DFT results

r²SCAN with HSE06 band edges predicts that the C49-TiSi2/Si(111) contact, with interfacial C (remark: this method failed its lab check) has a barrier height Φ_Bn of 0.49 eV and a barrier height Φ_Bp of 0.63 eV.

r²SCAN+rVV10 with HSE06 band edges gives Fm-3m PaAs(100) on F-43m InP(100) (remark: this method failed a lab check: a barrier's change between two metals on one substrate) a barrier height Φ_Bn of 0.15 eV and a barrier height Φ_Bp of 1.23 eV.

r²SCAN+rVV10 with HSE06 band edges gives Au(111) in contact with Ta2O5(111) (B-type pentoxide type) a barrier height Φ_Bn of 1.72 eV. As measured, Au on Ta2O5 has a Schottky barrier for electrons of 1.6 eV (film, 298 K, gas-anodized oxide, Schottky emission).

r²SCAN with HSE06 band edges gives PdGe on ZnO(000-1) (remark: this method failed its lab check) a barrier height Φ_Bn of 0.34 eV and a barrier height Φ_Bp of 2.16 eV.